According to r2SCAN+rVV10, the ligand transfer F* + BBr3 → Br* + BFBr2, which hands Br to a top Al atom (originally bonded to 3 O and 3 F) on (0001) surface of fluorinated α-Al$_2$O$_3$, 15.3 F atoms/nm² (surface area of 1.37 nm² per cell) has a Bader charge of the reacting Al atom at the transition state of 2.60 e, a Bader charge of the reacting F atom at the transition state of -0.90 e, a Bader charge of the reacting B atom at the transition state of 1.80 e and a Bader charge of the reacting Br atom at the transition state of -0.59 e.